gaseous MoO2(NH2)⁻, singlet, anion of: amidodioxomolybdenum / B2GP-PLYP-D3(BJ)//ωB97X-D3(BJ) / electronic energy of the triplet relative to the singlet: 0.35 eV